Crystal & System & Theory & Remark & Result \\
\hline
amorphous InGaZnO4 cooled from the melt at 3 K/ps & In atom (bonded to 6 O; 3.62 Å from the defect) at interstitial H (charge -1; as H on metal; nearest metals Zn at 1.7 Å, In at 1.8 Å, In at 2.8 Å, Ga at 3.3 Å and Zn at 3.5 Å) & HSE06 on r2SCAN geometries & such values missed their lab check, which had only other elements; a learned potential made the glass; usually not the lowest form at this charge & indium-115 quadrupolar coupling C_Q -184 MHz \\
amorphous In-Ga-Zn-O (In:Ga:Zn = 3:1:2) & In atom (bonded to 6 O; to 5 O without the defect; 3.45 Å from the defect) at interstitial H (charge -1; as H on metal; nearest metals Zn at 1.7 Å, Zn at 1.7 Å, In at 3.0 Å, In at 3.2 Å and Ga at 3.3 Å) & HSE06 on r2SCAN geometries & such values missed their lab check, which had only other elements; a learned potential made the glass; the structure isn't a minimum in HSE06; usually not the lowest form at this charge; includes a lasting rearrangement of the glass & indium-115 quadrupolar coupling C_Q 90 MHz \\
amorphous In-Ga-Zn-O (In:Ga:Zn = 2:1:1) & In atom (bonded to 5 O at 2.13 to 2.22 Å), defect-free, quenched sample 7 & r2SCAN with semicore states & such values missed their lab check, which had only other elements; a learned potential made the glass & indium-115 quadrupolar coupling C_Q 301 MHz \\
amorphous In-Ga-Zn-O (In:Ga:Zn = 3:1:1) & In atom (bonded to 6 O; 2.09 Å from the defect) at an O vacancy holding one H (charge +1; as H on metal; the missing O was bonded to 3 In; nearest metals In at 2.1 Å, In at 2.1 Å, In at 2.1 Å, Ga at 3.5 Å and In at 3.8 Å) & LAK on r2SCAN geometries & such values missed their lab check, which had only other elements; a learned potential made the glass & indium-115 quadrupolar coupling C_Q 157 MHz \\
amorphous In-Ga-Zn-O (In:Ga:Zn = 4:2:3) & In atom (bonded to 5 O; 3.77 Å from the defect) at an O vacancy holding two H (charge +2; as one H on metal and a hydroxyl; the missing O was bonded to 3 In; nearest metals In at 2.1 Å, In at 2.5 Å, Zn at 2.8 Å, In at 2.9 Å and Zn at 3.4 Å) & HSE06 on r2SCAN geometries & such values missed their lab check, which had only other elements; a learned potential made the glass & indium-115 quadrupolar coupling C_Q -251 MHz \\
amorphous In-Ga-Zn-O (In:Ga:Zn = 2:1:2) & In atom (bonded to 5 O; 3.22 Å from the defect) at an O vacancy holding one H (charge +1; as H on metal; the missing O was bonded to 3 In and 1 Zn; nearest metals Zn at 1.8 Å, In at 2.2 Å, In at 2.4 Å, In at 2.6 Å and In at 3.2 Å) & LAK on r2SCAN geometries & such values missed their lab check, which had only other elements; a learned potential made the glass; the sign means little, as η is near 1 & indium-115 quadrupolar coupling C_Q -186 MHz \\
amorphous In-Ga-Zn-O (In:Ga:Zn = 5:1:3) & In atom (bonded to 5 O; 3.28 Å from the defect) at interstitial H (charge -1; as H on metal; nearest metals Zn at 1.7 Å, Zn at 1.8 Å, Zn at 1.9 Å, In at 3.3 Å and In at 3.3 Å) & HSE06 on r2SCAN geometries & such values missed their lab check, which had only other elements; a learned potential made the glass; usually not the lowest form at this charge & indium-115 quadrupolar coupling C_Q -288 MHz \\
amorphous In-Ga-Zn oxide (In:Ga:Zn = 10:1:1) & In atom (bonded to 6 O; 3.91 Å from the defect) at interstitial H (charge -1; as a hydroxyl; nearest metals Zn at 2.5 Å, In at 2.6 Å, In at 2.7 Å, In at 3.4 Å and In at 3.6 Å) & r2SCAN meta-GGA & such values missed their lab check, which had only other elements; a learned potential made the glass; it may ionize in a larger cell; metals trap two of the electrons, and in HSE06 such forms are almost never as stable as charge +1; includes a lasting rearrangement of the glass & indium-115 quadrupolar coupling C_Q -240 MHz; electric field gradient asymmetry parameter 0.79 \\
amorphous In-Ga-Zn-O (In:Ga:Zn = 1:1:4) & In atom (bonded to 6 O; to 5 O without the defect; 2.64 Å from the defect) at interstitial H (charge -1; as a hydroxyl; nearest metals Zn at 2.3 Å, In at 2.6 Å, Ga at 2.7 Å, In at 2.8 Å and Ga at 2.8 Å) & LAK on r2SCAN geometries & such values missed their lab check, which had only other elements; a learned potential made the glass; it may ionize in a larger cell; metals trap two of the electrons, and in HSE06 such forms are almost never as stable as charge +1 & indium-115 quadrupolar coupling C_Q 221 MHz \\
amorphous In2O3 & In atom (bonded to 4 O; 2.65 Å from the defect) at an O vacancy (charge 0; the missing O was bonded to 3 In; nearest metals In at 1.7 Å, In at 2.0 Å, In at 2.6 Å, In at 3.8 Å and In at 3.8 Å) & r2SCAN meta-GGA & such values missed their lab check, which had only other elements; a learned potential made the glass; it may ionize in a larger cell & indium-115 quadrupolar coupling C_Q 400 MHz; electric field gradient asymmetry parameter 0.55 \\
amorphous In-Ga-Zn oxide (In:Ga:Zn = 4:1:1) & In atom (bonded to 5 O at 2.08 to 2.19 Å), defect-free, quenched sample 4 & HSE06 on r2SCAN geometries & such values missed their lab check, which had only other elements; a learned potential made the glass & indium-115 quadrupolar coupling C_Q 122 MHz \\
amorphous In-Ga-O with In:Ga = 1:1 & In atom (bonded to 4 O; to 6 O without the defect; 3.62 Å from the defect) at interstitial H (charge -1; as a hydroxyl; nearest metals Ga at 2.4 Å, In at 2.6 Å, In at 2.7 Å, Ga at 2.8 Å and Ga at 2.9 Å) & r2SCAN meta-GGA & such values missed their lab check, which had only other elements; a learned potential made the glass; the structure isn't a minimum in HSE06; metals trap two of the electrons, and in HSE06 such forms are almost never as stable as charge +1; includes a lasting rearrangement of the glass & indium-115 quadrupolar coupling C_Q -230 MHz; electric field gradient asymmetry parameter 0.31 \\
amorphous In-Ga-Zn-O (In:Ga:Zn = 1:1:2) & In atom (bonded to 6 O; 3.93 Å from the defect) at an O vacancy holding one H (charge +1; as H on metal; the missing O was bonded to 3 In and 1 Zn; nearest metals Zn at 1.9 Å, In at 2.2 Å, In at 2.3 Å, In at 2.7 Å and Zn at 3.6 Å) & HSE06 on r2SCAN geometries & such values missed their lab check, which had only other elements; a learned potential made the glass; includes a lasting rearrangement of the glass & indium-115 quadrupolar coupling C_Q 201 MHz \\
amorphous In-Zn-O with In:Zn = 1:1 & In atom (with a share of the trapped electrons; neighbours O at 2.10, 2.17, 2.24, 2.37 and 2.49 Å; nearest metal In at 3.07 Å; 1.82 Å from the defect) at an O vacancy holding one H (charge -1; as H on metal; the missing O was bonded to 2 In and 1 Zn; nearest metals In at 1.6 Å, In at 1.8 Å, Zn at 2.3 Å, In at 3.2 Å and In at 3.3 Å) & LAK on r2SCAN geometries & such values missed their lab check, which had only other elements; a learned potential made the glass; the structure isn't a minimum in HSE06; it may ionize in a larger cell; metals trap two of the electrons, and in HSE06 such forms are almost never as stable as charge +1 & indium-115 quadrupolar coupling C_Q -230 MHz; electric field gradient asymmetry parameter 0.85 \\